First-principles data

Cu4YZr in P4/mmm was studied in r²SCAN, where its elastic constant (C11) equals 135 GPa, its elastic constant (C12) equals 93.1 GPa, its elastic constant (C13) equals 93.2 GPa, its elastic constant (C33) equals 165 GPa, its elastic constant (C44) equals 42.8 GPa and its elastic constant (C66) equals 84.0 GPa.

IrLaZr in P4/nmm was studied in r²SCAN, where its elastic constant (C11) equals 140 GPa, its elastic constant (C12) equals 76.2 GPa, its elastic constant (C13) equals 78.9 GPa, its elastic constant (C33) equals 137 GPa, its elastic constant (C44) equals 9.7 GPa and its elastic constant (C66) equals 37.5 GPa.